Calculated properties

With HSE06 on r2SCAN+rVV10 geometries, we obtain for O-deficient, Sr-doped monoclinic Hf<sub>0.5</sub>Zr<sub>0.5</sub>O<sub>2</sub> (P21/c), 6.25% of cation sites holding Sr and 3.12% of O sites empty for charge neutrality (+2% biaxial strain relative to the polar phase's (111) plane, lowest-energy orientation for this phase, one Hf<sub>15</sub>Zr<sub>15</sub>Sr<sub>2</sub>O<sub>62</sub> SQS cell) (remark: not checked against measurements) a calculated band gap (counting any defect levels) of 5.29 eV.